* GaAlSe3 (space group Cmc2_1, No. 36), +1% [001] uniaxial strain: r2SCAN+D3(BJ) hole eff. mass (directional harmonic avg.) 0.715 m₀, strain-induced change in total energy 0.810 meV/atom, uniaxial normal stress (compression negative) 1.235 GPa
* GeSe2 (space group P3121): PBEsol+D3(BJ) hole eff. mass (directional harmonic avg.) 0.546 m₀
* NaKIn2O2 (space group Cm, No. 8): r²SCAN hole eff. mass (directional harmonic avg.) 0.800 m₀
* Rb2ZnS2 (space group Ibam, No. 72): r²SCAN (remark: doubtful) hole eff. mass (directional harmonic avg.) 2.063 m₀
* Pb3ZnSTe3 (space group R3m, No. 160): TASK hole eff. mass (directional harmonic avg.) 0.475 m₀
* In7GaSe4S4 (space group P3m1, No. 156), (0001) plane strained biaxially by +3%, remaining dimensions unchanged: r2SCAN+D3(BJ) hole eff. mass (directional harmonic avg.) 0.336 m₀, strain-induced change in total energy 14.41 meV/atom, avg. in-plane stress (+ = tension) 2.706 GPa
* C9H7P3 (space group P-1, No. 2), (001) biaxial strain, ε = +1%: rVV10 hole eff. mass (directional harmonic avg.) 1.851 m₀, strain-induced change in total energy 0.108 meV/atom, avg. in-plane stress (+ = tension) 0.162 GPa
* PbGe3Se2Te2 (space group Fmm2, No. 42), with the lattice vectors of Sn3PbSe2Te2: r²SCAN hole eff. mass (directional harmonic avg.) 0.171 m₀